DFT results

CaPb2Br6, neutral Pb-on-Br antisite (next to 3 Pb) in a sheet, 27-atom cell by HISS (remark: doubtful) => IP 5.87 eV
Mg2ZnO3 (010) (Ama2), 7.9 Å film by HSE06 => IP 6.71 eV
SrAuP (001) (P213), 13.1 Å film by r²SCAN => IP 3.72 eV
neptunium(IV) oxide (111) (Fm-3m), 12.3 Å film by r²SCAN => IP 4.47 eV
V2CdCl6 (C2/m), sheet, 2 layers by rVV10 (remark: not the ground state) => IP 4.95 eV
In5P4Sb, (010) film, about 11 Å thick ({110} on the underlying cubic axes), with As for the outermost P by TASK => IP 4.70 eV
NaLiZnSe2 (C2/m), (010) surface, 4.0 Å film by AM05 => IP 4.96 eV
RbSb (P21/c), (010) surface, 7.2 Å film by WC => IP 2.46 eV
ScBr3 (R-3), sheet, 3 layers by rVV10 => IP 7.22 eV
SnGeSSe (100) (Pmmn), 4.0 Å film by HSE06 => IP 5.19 eV
SiSn (10-10) (P-3m1), 3.7 Å film, hydrogen-capped by PBEsol => IP 4.87 eV
LiMnF4 (P21/c), (010) surface, 11.6 Å film by PBEsol => IP 6.61 eV
W3MoS8 (Pm), sheet, 2 layers by rev-vdW-DF2 (remark: doubtful) => IP 5.60 eV
Ca2MgO3 (11-20) (P-3m1), 9.7 Å film by TASK => IP 3.58 eV
CaMgSi2P4 (100) (I-4), 12.6 Å film by PBEsol => IP 5.30 eV
magnesia (11-20) (P63mc), 8.1 Å film by PBEsol => IP 5.56 eV; vs measured: MgO (Fm-3m): ionisation energy = 6.7 eV (MIES)